Calculated properties

Calculations on Ga$_{2}$Al$_{4}$SbPAs$_{4}$ (C222, No. 21) with HSE06@PBE yield a calculated band gap of 1.64 eV.
Calculations on InGaAl2N4 (Pm) with HSE06@PBE yield a calculated band gap of 2.73 eV.